First-principles data

[HSE] CrCs2F6Na (Fm-3m), (110) face, 12.2 Å thin film: largest on-site spin moment = 2.592 Bohr magnetons